Task: estimate the DFT (LDA) result for Ga-substituted m-phase ZrO$_2$ (P21/c) with a Ga cation fraction of 6.25% and a compensating O-vacancy fraction of 1.56% (Zr$_{30}$Ga$_2$O$_{63}$ SQS supercell, one configuration, matched to the polar phase's (001) plane at 0% biaxial strain, own lowest-energy orientation) (remark: not checked against measurements).
Answer: smallest pseudocubic lattice constant 5.007 Å, pseudocubic lattice parameter b$_{pc}$, with a$_{pc}$ ≤ b$_{pc}$ ≤ c$_{pc}$ 5.197 Å and longest pseudocubic lattice parameter 5.236 Å

Q: What does DFT-r2SCAN give for tetragonal (P42/nmc) ZrO2 with Y on 6.25% of the cation sites and compensating vacancies on 1.56% of the O sites (clamped to the polar phase's (001) plane at -1% biaxial strain, in its own lowest orientation, one quasi-random Zr30Y2O63 cell) (remark: not checked against measurements)?
A: The smallest pseudocubic lattice constant is 5.037 Å, the pseudocubic lattice parameter b$_{pc}$, with a$_{pc}$ ≤ b$_{pc}$ ≤ c$_{pc}$ is 5.129 Å and the longest pseudocubic lattice parameter is 5.243 Å.